Simulation summary

According to vdW-DF, Cr substituting for Ti in AlB2-type TiB2 (P6/mmm) (25% Cr) has a mean density of states in a window of roughly ±0.4 eV centred on E_F of 0.283 states/eV per atom, a spin polarisation near the Fermi level of 14.97 %, a total spin magnetic moment of the cell of 1.297 μ_B and a maximum local spin moment of 1.347 μ_B. At the DFT-HSE06 level, a neutral vacant Cu site (Va_Cu) in CuIn4 (C2/m) (30-atom cell) shows a mean density of states in a window of roughly ±0.4 eV centred on E_F of 0.365 states/eV per atom. According to LAK, Ag substituting for Mg (6-fold site) in CaMg4Rh (Pmma) (1 in 16) has a mean density of states in a window of roughly ±0.4 eV centred on E_F of 0.470 states/eV per atom. At the rev-vdW-DF2 level, a C atom occupying a P lattice site (C_P) in Sc8P3S4O (R-3m) (1 in 6) shows a mean density of states in a window of roughly ±0.4 eV centred on E_F of 0.381 states/eV per atom. At the DFT-r2SCAN level, a neutral vacant Pt site (Va_Pt) (next to 8 Mg and 4 Pt) in Mg2ZrPt3 (P4/mmm) (24-atom cell) shows a mean density of states in a window of roughly ±0.4 eV centred on E_F of 0.486 states/eV per atom. According to DFT-r2SCAN, a Zr atom occupying a Hf lattice site (Zr_Hf) (site 2 of 2) in Hf2AsP (R3m) (1 in 26) has a mean density of states in a window of roughly ±0.4 eV centred on E_F of 0.180 states/eV per atom. According to DFT-r2SCAN, a Si atom occupying a C lattice site (Si_C) in Mn4C (Pm-3m) (1 in 7) has a mean density of states in a window of roughly ±0.4 eV centred on E_F of 0.735 states/eV per atom, a spin polarisation near the Fermi level of -40.03 %, a total spin magnetic moment of the cell of 99.64 μ_B and a maximum local spin moment of 4.179 μ_B. At the DFT-PBEsol level, Zr substituting for Ca in CaMg8Pd4 (C2/m) (1 in 4) shows a mean density of states in a window of roughly ±0.4 eV centred on E_F of 0.466 states/eV per atom. According to r2SCAN+SOC, 1T-platinum ditelluride has a mean density of states in a window of roughly ±0.4 eV centred on E_F of 0.390 states/eV per atom. At the DFT-PBEsol level, a Pt atom occupying an Al lattice site (Pt_Al) in AlB2 (aluminum diboride) (P6/mmm) (1 in 24) shows a mean density of states in a window of roughly ±0.4 eV centred on E_F of 0.134 states/eV per atom. According to DFT-r2SCAN, a Fe atom occupying a Ru lattice site (Fe_Ru) (site 1 of 2) in Ca2Ru2O7 (Imma) (1 in 8) has a mean density of states in a window of roughly ±0.4 eV centred on E_F of 0.216 states/eV per atom, a spin polarisation near the Fermi level of 41.44 %, a total spin magnetic moment of the cell of 23.43 μ_B and a maximum local spin moment of 2.535 μ_B. At the DFT-PBEsol level, an O atom occupying a N lattice site (O_N) (next to 1 Hf, 3 Nb and 2 Zr) in HfZrNb2N4 (P-1) (1 in 16) shows a mean density of states in a window of roughly ±0.4 eV centred on E_F of 0.297 states/eV per atom.